First-principles data

monoclinic Mn$_{5}$CoO$_{12}$ (space group C2/m) (300 K) was studied in r2SCAN+U+rVV10, where its lattice thermal conductivity equals 99 W/(m K), its isotopically pure lattice thermal conductivity equals 99 W/(m K), its lattice thermal conductivity in 100 nm grains equals 50 W/(m K), its lattice thermal diffusivity equals 36 mm²/s, its isochoric heat capacity equals 2.72 MJ/(m³ K) and its heat capacity weighted anharmonic linewidth percent of frequency equals 0.33.

orthorhombic Cu$_{2}$CaO$_{4}$ (space group Pmna) (300 K) was studied in r2SCAN meta-GGA, where its median free path (heat carriers) equals 27 nm, its median speed (heat carriers) equals 3.1 km/s and its median lifetime (heat carriers) equals 9.2 ps.